Simulation summary

When the fluorite calcium fluoride(331) surface (top layer F, then Ca, from the bulk band edges) is calculated with r²SCAN, the ionization potential is 7.94 eV. Experimentally, CaF2 (Fm-3m) has an ionisation energy of 11.96 eV (printed as work function, Fermi energy plus half the gap).

We ran HSE on the SrZrN2(10-11) surface (space group R-3m) (top layer a half layer of Sr, then N, from the bulk band edges) and found that its ionization potential is 2.60 eV.

We ran r²SCAN on the (100) facet of SrGeO3 (strontium germanate) (space group Pm-3m) (top layer GeO2, then SrO, from the bulk band edges) and found that its ionization potential is 6.66 eV.

We ran r²SCAN on the (100) facet of Bi4Ge3O12 (bismuth germanate) (space group I-43d) (top layer a half layer of Ge, then 2 O, from the bulk band edges) and found that its ionization potential is 6.55 eV.

When the Sr2MnTe2F2(201) surface (space group P-4m2) (top layer Sr, then a half layer of F and Te, from the bulk band edges) is calculated with HSE, the ionization potential is 3.16 eV.

We ran HSE on the (010) surface of CaZnFe(AsO4)2(O2) (space group P-1) (ending in O over Fe (out of CaFe) and O, from the bulk band edges) and found that its ionization potential is 8.46 eV.

We ran HSE on the (001) surface of MgZnSn2As4 (space group I-4) (ending in half a plane of As over MgSn, from the bulk band edges) and found that its ionization potential is 5.39 eV.

When the NaPb2IO6(10-1) surface (space group P2_1/c) (top layer O, then O and O, from the bulk band edges) is calculated with HSE, the ionization potential is 6.49 eV.

When the SiAsTe3(10-14) surface (space group R-3) (top layer Te, then AsTe and Si, from the bulk band edges) is calculated with HSE, the ionization potential is 5.11 eV.

When the Al2CS(001) surface (space group I-42d) (top layer a half layer of Al, then CS, from the bulk band edges) is calculated with HSE, the ionization potential is 5.81 eV.

When the MnNb3O6(11-1) surface (space group C2/m) (top layer 2 O, then O, from the bulk band edges) is calculated with HSE, the ionization potential is 3.82 eV.

We ran r²SCAN on the (100) surface of SrHo2S4 (space group Pnma) (ending in Sr over S, from the bulk band edges) (remark: 4f levels left out) and found that its ionization potential is 4.87 eV.